DFT results

a-InGaZnO4 cooled at a rate of 3 × 10¹² K/s, Ga atom (bonded to 4 O; 2.46 Å from the defect) at an O vacancy holding two H (charge +2; as one H on metal and a hydroxyl; the missing O was bonded to 2 In, 1 Ga and 1 Zn; nearest metals Ga at 1.9 Å, Zn at 2.1 Å, In at 2.3 Å, In at 2.5 Å and Zn at 3.3 Å) | DFT (r2SCAN) (remark: such values missed their lab check; a learned potential made the glass) | quadrupole coupling C_Q of ⁷¹Ga 19.3 MHz | field-gradient asymmetry η 0.21